1. Y2ScN2 (#8): BLYP (remark: doubtful: it includes the strain energy of another functional's geometry) energy of mixing from Sc3N2 and Y3N2 in the P-3m1 structure 49.55 meV/atom